r2SCAN+rVV10 run on NH2/NH3-terminated AlN(0001) (3:1, one ligand on every top Al) after HCl adsorption at 2.0 nm⁻², lateral cell area of 1.00 nm² (remark: a rebuilt layer, which a real surface needn't reach; the polar slab has an unscreened field) finished: Q_Bader (mean) of added H bound to 1 N = 0.38 e, average H–N distance for added H with 1 bonded N neighbours = 1.026 Å
r2SCAN+rVV10 run on rearranged fluorinated h-La2O3(0001) (with F) with 3.3 nm⁻² of O each swapped for 2 F, lateral cell area of 1.20 nm² (remark: a rebuilt layer, which a real surface needn't reach; the slab may be too thin) finished: mean atoms-in-molecules (AIM) charge on added F attached to 4 La and sitting more than 0.6 Å below the highest of them = -0.82 e, average F-La bond length for added F bonded to 4 La (at least one of them more than 0.6 Å above the F) = 2.551 Å
r2SCAN+rVV10 run on initially bare Si(100), with buckled dimers (p(2×2)), after adsorbing 13.5 I per nm², 1.18 nm² cell (remark: a rebuilt layer, which a real surface needn't reach) finished: Q_Bader (mean) of added I bound to 1 Si = -0.49 e, average I–Si distance for added I with 1 bonded Si neighbours = 2.476 Å
r2SCAN+rVV10 run on amorphous Si2N2O with 1.7 NH2, 3.4 OH and 3.4 NH per nm², after adsorbing 6.8 HCl per nm², 1.18 nm² cell (remark: a rebuilt layer, which a real surface needn't reach; one patch of a glass that a learned potential made; the starting surface has a lower form) finished: Q_Bader (mean) of added H bound to 1 N = 0.48 e, average H–N distance for added H with 1 bonded N neighbours = 1.036 Å
r2SCAN+rVV10 run on Ge(111), with one H on each top Ge atom, after adsorbing 4.8 HCl per nm², 1.25 nm² cell (remark: a rebuilt layer, which a real surface needn't reach) finished: Q_Bader (mean) of added Cl bound to 1 Ge = -0.56 e, average Cl–Ge distance for added Cl with 1 bonded Ge neighbours = 2.190 Å
r2SCAN+rVV10 run on initially bare Au(100), after adsorbing 8.9 H per nm², 1.34 nm² cell finished: Q_Bader (mean) of added H bound to 2 Au = -0.06 e, average H–Au distance for added H with 2 bonded Au neighbours = 1.766 Å
r2SCAN+rVV10 run on 4H-SiC(11-20), clean before adsorbing 7.5 O nm⁻², lateral cell area of 1.07 nm² (remark: a rebuilt layer, which a real surface needn't reach) finished: Q_Bader (mean) of added O bound to 2 Si = -1.66 e, average O–Si distance for added O with 2 bonded Si neighbours = 1.651 Å
r2SCAN+rVV10 run on initially bare ZrN(100), after replacing 9.5 N per nm² by 3 F each, 0.84 nm² cell (remark: a rebuilt layer, which a real surface needn't reach; its electronic state is in doubt) finished: Q_Bader (mean) of added F bound to 2 Zr = -0.74 e, average F–Zr distance for added F with 2 bonded Zr neighbours = 2.111 Å
r2SCAN+rVV10 run on fluorinated anatase TiO2(001) with 4.7 terminal F per nm², after replacement of 0.8 O per nm² by 2 F each, lateral cell area of 1.28 nm² (remark: a rebuilt layer, which a real surface needn't reach) finished: Q_Bader (mean) of added F bound to 1 Ti = -0.59 e, average F–Ti distance for added F with 1 bonded Ti neighbours = 1.750 Å
r2SCAN+rVV10 run on HF-loaded (2.0 per nm²) GaN(10-10) with one NH2 bound to each top Ga and one H bound to each top N, lateral cell area of 0.99 nm² finished: Q_Bader (mean) of added F bound to 1 Ga = -0.78 e, average F–Ga distance for added F with 1 bonded Ga neighbours = 1.809 Å
r2SCAN+rVV10 run on Rh(111) slab, initially bare, with Cl surface coverage of 4.0 atoms per square nanometre, lateral cell area of 0.75 nm² (remark: r2SCAN+rVV10's magnetism here may be an artefact) finished: ⟨Q_Bader⟩ for added Cl bound to 3 Rh at an fcc site = -0.41 e, mean Cl–Rh bond distance for Cl adsorbed in an fcc hollow and coordinated to 3 Rh = 2.433 Å
r2SCAN+rVV10 run on β-Si3N4(0001) terminated with 6.0 OH and 6.0 NH per nm², at an adsorbed HCl coverage of 2.7 per nm², lateral cell area of 1.50 nm² (remark: a rebuilt layer, which a real surface needn't reach; the starting surface has a lower form) finished: Q_Bader (mean) of added H bound to 1 N = 0.47 e, average H–N distance for added H with 1 bonded N neighbours = 1.030 Å